First-principles data

formula & symmetry & theory & remark & net magnetic moment [μB per atom] \\
\hline
BiPaO$_{4}$ & R$\bar{3}$m, No. 166 & HSE06 & - & 0.0 \\
Li$_{3}$AlF$_{6}$ & Pm$\bar{3}$n, No. 223 & r2SCAN0 & - & 0.0 \\
FrAcPo$_{2}$ & Fm$\bar{3}$m, No. 225 & r2SCAN+rVV10 & - & 0.0 \\
In$_{2}$RuMoSe$_{6}$ & P2$_{1}$/c, No. 14 & r2SCAN+rVV10 & - & 0.0 \\
BaZnSbTe$_{4}$ & Pnnm, No. 58 & r2SCAN+rVV10 & - & 0.0 \\
InS & P63/mmc & r2SCAN+rVV10 & - & 0.0 \\
MgCo3Zn2 & P6/mmm & r2SCAN & the magnetic order is undecided & 0.8 \\
ordered In$_{0.5}$Al$_{0.5}$Bi & P4/nmm, No. 129 & r2SCAN+rVV10 & - & 0.0 \\